We ran r2SCAN on bromine on the oxygen site in alpha-Al2O3 in R-3c, #167 (charge state +1) (remark: such values missed their lab check, which had only other elements) and found that its Al 2p binding-energy shift from the defect-free crystal in the initial-state approximation (average of 2 atoms 2.2 Å from the defect center) is 0.54 eV and its Al 2p binding-energy shift from the defect-free crystal in the initial-state approximation (average of 2 atoms 2.3 Å from the defect center) is 0.72 eV. When sulfur on the nitrogen site in AlN (charge state +1) is calculated with r2SCAN (remark: such values missed their lab check, which had only other elements), the Al 2p binding-energy shift from the defect-free crystal in the initial-state approximation (average of 3 atoms 2.2 Å from the defect center) is 0.72 eV, the initial-state chemical shift of the aluminum 2p binding energy for one atom 2.3 Å from the centre of the defect, referenced to the perfect lattice is 0.80 eV and the initial-state chemical shift of the aluminum 2p binding energy for one atom 3.1 Å from the centre of the defect, referenced to the perfect lattice is 0.67 eV.